| compound | symmetry | functional | remark | result | experiment |
|---|---|---|---|---|---|
| rocksalt CaO | - | HSE06+BSE | - | lowest direct exciton binding energy 0.507 eV; spectral position of the lowest-energy bright exciton 5.123 eV; n(589 nm) with excitonic effects 2.057 | refractive index = 1.84 (lime, average index) |
| Pd2Al | I4/mmm | BLYP | doubtful | average band velocity magnitude at E_F 7.254 10⁵ m/s | - |